{"formula": "α-cristobalite SiO₂(101) slab bearing 4.9 single silanols (≡Si-OH) per square nanometer of surface", "case": "band of the Si-O stretch of OH bonded to Si (the lower in wavenumber of 2 such; 2 modes per cell) at the reacting site after the step O-Ru(C5H5)* + HCOOH → O-Ru(O2CH)* + CpH (earlier: RuCp2 binds at O-H and loses Cp as CpH), A_cell = 1.6 nm²", "xc": "r2SCAN+rVV10", "remark": "such values missed their lab check in r2SCAN+rVV10; the product may have lower forms", "harmonic vibrational frequency of the band's lowest mode [cm^-1]": 910, "harmonic wavenumber of the highest mode in the band [cm^-1]": 935}
{"formula": "TiSi", "sg": "Pnma", "case": "Ni_Ti", "xc": "PBEsol on r2SCAN geometries", "remark": "not checked against measurements", "solution energy of Ni relative to bulk Ni and bulk Ti [eV]": 2.29}